Rb2MgU2S6 in C2/m | DFT-HSE06 | computed band gap: 2.31 eV